Calculated properties

non-crystalline InGaZnO₄ formed by cooling at 270 kelvin per picosecond, O atom (of those within 4 Å) whose 1s level changes most at an O vacancy (charge +2)
functional: LAK ΔSCF on r²SCAN geometries
remark: not checked against measurements; a learned potential made the glass; without the cell's charged background, about 0.2 eV higher per unit of positive charge; some sites aren't minima in HSE06; some sites include a lasting rearrangement of the glass
ΔEB(O 1s) relative to the O average in the defect-free film (mean of 32 sites): 0.60 eV
O 1s BE shift vs. the defect-free film's O mean (lowest of 32 sites): -0.99 eV
O 1s core-level binding energy shift relative to the O average in the defect-free film (maximum over 32 sites): 1.42 eV
average O 1s BE shift for the 4 sites with 2 In and 1 Ga nearest neighbors (vs. the O mean in the defect-free film): -0.01 eV
average O 1s BE shift for the 3 sites with 2 In and 2 Zn nearest neighbors (vs. the O mean in the defect-free film): 0.30 eV
average O 1s BE shift for the 6 sites with 1 In and 2 Ga nearest neighbors (vs. the O mean in the defect-free film): 1.19 eV